GGA-PBEsol gives elpasolite Na2LiAlH6 (+2% uniaxial strain along [110]) a calculated E_g^dir of 2.602 eV.